ωB97X-D3(BJ) gives the TS for gas-phase activation of SiH₂Cl₂ by RhCl(PF₃) via oxidative addition to form RhH(SiHCl₂)Cl(PF₃) (triplet path, step 2 of 2) a silicon–hydrogen distance for the bond that the reaction cleaves of 3.52 Å, a Si-H MBO (bond broken on reaction) of 0.00, a d(Rh–Si) for the bond formed by the reaction of 2.27 Å, a MBO of the Rh–Si bond that forms in the reaction of 0.99, a d(Rh–H) for the bond formed by the reaction of 1.67 Å and a MBO of the Rh–H bond that forms in the reaction of 0.84.

B3LYP-D4/C-PCM gives the second transition state in the aqueous cleavage of the Si-H bond of Si(OSiH3)3-H (a cluster model of silicon's native oxide) by NH2O⁻ (3 further explicit waters, etchant at 1 mol/L, associative path; at this point: Si-O forms and H transfer) a distance between the central Si and the leaving H of 1.508 Å, an imaginary frequency magnitude of 893 1/cm, a forming Si–O bond distance of 1.941 Å and an angle between the forming bond and the leaving-group bond of 86 deg.

ωB97X-D3(BJ) predicts that gaseous SiH(NMe2)3 (name: tris(dimethylamino)silane (3DMAS)) has a Si–H distance (center to ligand) of 1.490 Å, a Si–N distance (center to ligand) of 1.720 Å, a H-Si-N bond angle (min.) of 104 deg, a maximum H-Si-N angle of 117 deg, a min ∠N-Si-N of 106 deg and a max. bond angle N-Si-N of 119 deg.

ωB97X-D3(BJ) predicts that the transition state of the gas-phase insertion SiH(CH3)3 + SiH2 → CH3Si(CH3)2SiH3 (singlet path) has a bond-breaking Si···H distance of 1.70 Å, a breaking-bond Si-H MBO of 0.41, a Si–Si bond-forming distance of 2.46 Å, a Mayer bond order of the nascent Si–Si bond of 0.66, a forming Si–H bond length of 1.64 Å and a Mayer bond order of the incipient Si···H bond of 0.53.

ωB97X-D3(BJ) predicts that the formation of RhH(SiH₃)(acac)(cod) from Rh(acac)(cod) and SiH₄ by gas-phase oxidative addition (acac: acetylacetonate, cod: 1,5-cyclooctadiene) (remark: a species has a lower, rearranged form) has a Si–H distance in the product (broken bond) of 2.54 Å, a Si–H Mayer bond order in the product (broken bond) of 0.08, a r(Rh–Si) for the bond formed in the product of 2.28 Å, a Mayer bond order between the newly bonded Rh and Si atoms in the product of 0.94, a r(Rh–H) for the bond formed in the product of 1.53 Å and a Mayer bond order between the newly bonded Rh and H atoms in the product of 0.83.

B3LYP-D4/C-PCM predicts that the intermediate in the aqueous oxidation of the Si-H bond of Si(SiH3)3-H (a cluster model of silicon) by H2O2 with NH3 (3 further explicit waters, etchant at 1 mol/L, its parts already together, multistep oxidation; at this point: adduct) has a distance between the central Si and the leaving H of 1.575 Å, a Si-O bond length (entering group) of 2.025 Å and an angle subtended at the central atom by the added group and the leaving group of 176 deg.

ωB97X-D3(BJ) gives the gas-phase protolysis SiHCl3 + CH3CH(CH3)OH → SiCl3OCH(CH3)2 + H2 an internuclear separation of the reacting Si–H bond in the first reactant of 1.47 Å, a BO_Mayer(Si–H) of the reacting bond in reactant 1 of 0.94, a net charge on the Si atom in reactant 1 by Hirshfeld partitioning of 0.35 e, a reacting H-O bond distance in reactant 2 of 0.96 Å and a H–O Mayer bond order in the second reactant (reacting bond) of 0.98.

B3LYP-D4/C-PCM predicts that the second transition state in the aqueous oxidation of the Si-H bond of Si(OSiH3)3-H (a cluster model of silicon's native oxide) by ClO⁻ (3 further explicit waters, etchant at 1 mol/L, multistep oxidation; at this point: H-O forms, Si-H breaks and O-Cl breaks) has a distance between the central Si and the leaving H of 1.596 Å and an imaginary frequency magnitude of 412 1/cm.